Calculated properties

At the r2SCAN+U and HSE06 level, FeW3(PO4)6 (P1) (remark: signs depend on the cell's orientation) shows an e21 of 0.05 C m⁻², an e22 of -0.11 C m⁻², an e23 of -0.12 C m⁻², an e24 of -0.13 C m⁻², an e25 of -0.11 C m⁻² and an e26 of 0.09 C m⁻².

At the r2SCAN level, BaGaAlO4 (C2) (remark: signs depend on the cell's orientation) shows an e34 of 0.14 C m⁻² and an e36 of 0.18 C m⁻².

At the r2SCAN level, Cu2In2SiS6 (Cc) (remark: signs depend on the cell's orientation) shows an e11 of -0.26 C m⁻², an e12 of -0.18 C m⁻², an e13 of -0.05 C m⁻², an e15 of 0.04 C m⁻², an e24 of 0.22 C m⁻² and an e26 of -0.21 C m⁻².

According to r2SCAN, ZnGa2SiAs4 (I-42m) (remark: signs depend on the cell's orientation) has an e14 of 0.14 C m⁻² and an e36 of 0.19 C m⁻².

According to r2SCAN, LiGe2N3 (Cmc21) (remark: signs depend on the cell's orientation) has an e15 of 0.30 C m⁻², an e24 of 0.12 C m⁻², an e31 of 0.28 C m⁻², an e32 of 0.20 C m⁻² and an e33 of -0.68 C m⁻².

At the r2SCAN+rVV10 and r2SCAN level, GaSeS (P1) (remark: signs depend on the cell's orientation) shows an e21 of -0.31 C m⁻², an e22 of -0.74 C m⁻², an e23 of -0.15 C m⁻², an e24 of 0.27 C m⁻², an e25 of 0.15 C m⁻² and an e26 of -0.17 C m⁻².

At the r2SCAN level, Ca2AsPO7 (Cm) (remark: signs depend on the cell's orientation) shows an e11 of 0.77 C m⁻², an e12 of 0.06 C m⁻², an e13 of 0.09 C m⁻², an e15 of -0.24 C m⁻², an e24 of 0.26 C m⁻² and an e26 of -0.13 C m⁻².

At the r2SCAN+rVV10 and r2SCAN level, WMo3Se8 (P-6m2) (remark: signs depend on the cell's orientation) shows an e22 of 0.04 C m⁻².

According to r2SCAN+U and HSE06, LaFe3(BO3)4 (R32) (remark: signs depend on the cell's orientation) has an e11 of 1.15 C m⁻² and an e14 of -0.36 C m⁻².

At the r2SCAN level, NaZn(CO3)(OH) (Pc) (remark: signs depend on the cell's orientation) shows an e11 of 0.09 C m⁻², an e12 of 0.26 C m⁻², an e13 of -0.39 C m⁻², an e15 of 0.13 C m⁻², an e24 of -0.17 C m⁻² and an e26 of 0.19 C m⁻².

At the r2SCAN+U and HSE06 level, CaCo3(CO3)4 (P1) (remark: signs depend on the cell's orientation) shows an e21 of -0.22 C m⁻², an e22 of 0.27 C m⁻², an e23 of -0.02 C m⁻², an e24 of -0.24 C m⁻², an e25 of 0.17 C m⁻² and an e26 of 0.11 C m⁻².

According to r2SCAN+rVV10 and r2SCAN, SnGe2Se3 (P3m1) (remark: signs depend on the cell's orientation) has an e15 of -3.25 C m⁻², an e22 of -0.99 C m⁻², an e31 of -0.15 C m⁻² and an e33 of -3.02 C m⁻².